Calculated properties

Compound, Functional, Lattice parameter a [angstrom]
maslovite (PtBiTe), DFT-r2SCAN, 6.725